Simulation summary

At the r2SCAN+rVV10 level, the (100) surface of Mg4Rh3Cu (space group I4/mmm) (10.9 Å film) shows a density of states within about 0.2 eV of the Fermi level of 0.338 states/eV per atom.